First-principles data

Within r2SCAN+rVV10, a surface Ti atom (bonded to 8 Si, and to S of the adsorbate; level with the adsorbate-free surface's top heavy atom) beside intact adsorbed H2S on bare (001) surface of C54-TiSi2 (coverage = 0.64/nm2) (remark: the thin slab distorts; the surface is metastable, as it has a lower form; at best metastable, as a reacted form is lower) is found to have a Ti-Si bond length (min) of 2.55 Å, a largest bonded Ti–Si distance of 2.89 Å and a Ti(surface)-S(adsorbate) bond distance of 2.61 Å.